First-principles data

RPBE//rev-vdW-DF2 predicts that the reaction TiBr4* → TiBr3* + Br* on Al-terminated γ-TiAl(110) precovered with 8.8 H per nm² (1.37 nm² surface supercell) has an ETS − EIS, with the adsorbed reactant as initial state of 0.30 eV, an apparent activation energy relative to the gas-phase reactant of -1.12 eV and a transition-state destabilization relative to the clean surface, both energies referenced to the gas (positive = less stable) of -0.23 eV.

transition-state theory on rev-vdW-DF2//r2SCAN+rVV10 predicts that the reaction GeH4(g) + H* → GeH3* + H2(g) (exchange with a surface group; the molecule's Ge atom gives one of its own H atoms to the leaving group, and takes the surface's) at a surface Sn atom next to Ge on Ge(001) surface with a 2×1 surface unit cell and H termination (surface cell area 2.56 nm²) (remark: not checked against measurements) has a log10 of the gas-surface reaction rate in s⁻¹ per free site at a reactant gas pressure of 1 Torr and 300 °C of -10.6, a log10 of the gas-surface reaction rate in s⁻¹ per free site at a reactant gas pressure of 1 Torr and 400 °C of -8.3, a log10 of the gas-surface reaction rate in s⁻¹ per free site at a reactant gas pressure of 1 Torr and 500 °C of -6.5 and a log10 of the rate constant in s⁻¹ from the adsorbed state at 300 °C of -2.7.

DFT-PBEsol gives the Al impurity on the (111) surface of iridium (Ir) in Fm-3m, cubic (surface: vicinal (332) (unreconstructed), step: B (close-packed, triangular microfacet), terrace width: 12.5 Å, line density: 1 Al/8.1 Å of step, site: substitutional Al_Ir in the step edge) a height h above the ideal (unrelaxed) step edge of -0.08 Å, a Δx from the unrelaxed step edge (+x towards the lower terrace) of -0.14 Å and a shortest Al-Ir interatomic distance of 2.61 Å.

r2SCAN+rVV10 predicts that ClF3-adsorbed hydroxylated wurtzite ZnO(0001) slab with 5.6 bridging OH/nm² (non-dissociative adsorption, θ = 0.92 nm⁻²) (remark: not checked against measurements; partly dissociated, with a bond stretched by over 18%; the slab has an unscreened polarization field; at best metastable, as a reacted form is lower in r2SCAN+rVV10; a bond of the surface opens) has an electronic adsorption energy ΔE_ads, exothermic negative of -2.05 eV.

r2SCAN+rVV10 predicts that the reaction TiCl4 → TiCl3* + Cl* (dissociative adsorption) on bare GaAs film surface, (110) orientation (surface cell area 1.35 nm²) (remark: this method missed its lab check on barriers) has an activation energy from the adsorbed state of 0.18 eV, an ETS relative to separated reactants of -0.76 eV, a backward reaction barrier of 0.29 eV and a ΔE‡_overall, largest rise from any state to a subsequent one of 0.18 eV.

LAK with a full core hole on r2SCAN geometries gives an O atom (neighbours Zn at 2.00 Å (which has 4 O), In at 2.11 Å (5 O), In at 2.19 Å (6 O), In at 2.41 Å (5 O); 3.24 Å from the defect) at an O vacancy (charge 0; the missing O was bonded to 3 In; nearest metals In at 1.7 Å, In at 1.8 Å, In at 2.1 Å, In at 3.5 Å and In at 3.8 Å) in a-In-Zn-O (cation ratio In:Zn = 5:1) (spectral broadening 1 eV, measured ZnO peak used as the energy calibration standard) (remark: not checked against measurements; a learned potential made the glass; it may ionize in a larger cell) a σ_peak (O K-edge absorption, 1st of 4 peaks) of 0.94 Mb, an O K-edge XAS peak cross-section (peak 2 of 4) of 0.68 Mb, an O K-edge XANES peak cross-section (peak 3 of 4) of 0.61 Mb and a cross section at the 4th of 4 maxima in the O K-edge XANES of 0.38 Mb.

HSE06 on r2SCAN geometries gives a Ga atom (neighbours O at 1.86, 1.89, 1.98 and 2.07 Å; H at 1.65 Å; nearest metal Zn at 3.01 Å; 1.65 Å from the defect) at an O vacancy with one H 3.3 Å away (charge -1; as H on metal; the missing O was bonded to 2 Ga and 1 Zn; the metals nearest to the vacant site are In at 1.5 Å, Ga at 1.8 Å, Zn at 2.1 Å, In at 3.2 Å and Ga at 3.3 Å) in amorphous InGaZnO_x (In/Ga/Zn molar ratio 1/2/1) (remark: such values missed their lab check; a learned potential made the glass; metals trap two of the electrons, and in HSE06 such forms are almost never as stable as charge +1) a ⁷¹Ga quadrupolar coupling constant C_Q of -20.0 MHz and an asymmetry parameter of the nuclear quadrupole interaction of 0.63.

LC-ωPBE-D3(BJ)/SMD//B3LYP-D4 predicts that the aqueous oxidation of the Si-H bond of Si-H at a corner of a ten-atom cage cut from silicon and capped with H, as on a (111) face (a cluster model of silicon) by H2O2 (3 additional H2O treated explicitly, etchant at 1 mol dm⁻³, oxidation in one elementary step as an alternative to the lowest route found) (remark: this method missed its lab check) has a ΔG‡ at 25 °C (maximum rise in G from the reactants or any prior minimum) of 169.8 kJ/mol.